DFT results

* Mn3Pb [P4mm]: MACE-MPA-0 (machine-learned potential) (remark: doubtful) volume per atom 16 Å³/atom
* Fe4Pd3 [I4/mmm]: EAM (force field) volume per atom 13 Å³/atom
* Nb4VCo5 [P4/mmm]: DFT-r2SCAN volume per atom 13 Å³/atom
* ordered Al1.5Ga0.5Se3 [Cm], biaxially strained by +3% in the (001) plane: DFT-r2SCAN volume per atom 29 Å³/atom